Simulation summary

monoclinic zirconium titanium palladium silicide ZrTi2PdSi4 (space group Pm) / GGA-PBEsol / mean separation ⟨d⟩ between titanium and its 7 closest neighbors 2.645 angstrom